With DFT (PBE), we obtain for Mn3Sn in P63/mmc a ΔH_f of 0.13 eV per atom.
Calculations on a sheet of 4H-GaSe (1 layer) with r2SCAN+rVV10 (remark: doubtful: it includes the strain energy of another functional's geometry) yield a ΔH_f of -0.63 eV per atom.